Calculated properties

* Cs2Sr2PAs (space group No. 99), (001) plane strained biaxially by -0.75%: PBE0 computed smallest direct gap 2.592 eV
* Y8Te3 (space group No. 166): rMGGAC density of states within about 0.4 eV of the Fermi level 0.984 states/eV per atom
* ZrPtGe2 (space group P4/nmm): MACE-MPA-0 (machine-learned potential) formation energy -0.65 eV per atom
* α-AgSbS2 (space group No. 15), space group Cc before optimization: LDA formation energy -0.26 eV per atom; vs measured: AgSbS2 (phase not stated): formation enthalpy -103 kJ/mol, or -0.267 eV/atom (298 K, EMF)
* ZnPd2In (space group No. 225): PET-OMat-S (machine-learned potential) formation energy -0.51 eV per atom
* Fr2NaLiS2 (space group No. 115): PET-MAD-S 1.6 (machine-learned potential) lowest optical phonon at the zone centre (negative if imaginary) 39.78 cm⁻¹
* Li2MgSn (space group No. 216): sX-LDA computed band gap 0.00 eV
* Pb4Cu4TeSSe4 (space group P-1): r2SCAN lattice constant a 6.618 Å, lattice constant b 7.399 Å, lattice constant c 8.159 Å, density 7.764 g/cm³, mean distance to the nearest neighbour 2.580 Å, shortest distance from Te to its first shell of neighbours 2.686 Å
* cubic PuAl3: PBEsol (remark: not the ground state) mean Fermi velocity 1.465 10⁵ m/s
* Mg3Cd2HgSe6 (space group No. 156): PBEsol electron effective mass 0.09 electron masses
* MoSe2 (space group P-6m2), at 1 GPa: rev-vdW-DF2 onset of strong absorption (10 per μm) 1.716 eV, reflectance at 589 nm 46.79 %, refractive index at 589 nm 4.918, extinction coefficient at 589 nm 1.395, refractive index at 193 nm 1.125, extinction coefficient at 193 nm 1.900; vs measured: MoSe2 (P63/mmc) at ambient pressure: refractive index 4.22
* CaLuSi2 (space group No. 38): PET-OMat-S (machine-learned potential) bulk modulus 73 GPa